Computed values

At the HSE06//r2SCAN+rVV10 level, the GaN(0001) slab with F at three per four uppermost Ga atoms, after 5.7 N per nm² were each swapped for 3 F (1.05 nm² surface cell) (remark: a rebuilt layer, which a real surface needn't reach; the polar slab has an unscreened field) shows a VBM of the upper half of the slab vs. vacuum of -9.13 eV and a vacuum-referenced CBM projected on the upper half of the slab of -5.50 eV.

According to r2SCAN+rVV10, the initially bare anatase TiO<sub>2</sub>(001) surface at an adsorbed HF coverage of 3.1 nm⁻² (1.28 nm² surface cell) (remark: a rebuilt layer, which a real surface needn't reach; the starting surface has a lower form) has a VBM of the upper half of the slab vs. vacuum of -7.88 eV and a vacuum-referenced CBM projected on the upper half of the slab of -5.14 eV.